Calculated properties

formula; symmetry; system; functional; V/N [Å³/atom]
TiSnTe4; P3m1; +1.5% biaxial strain in the (0001) plane; rVV10; 32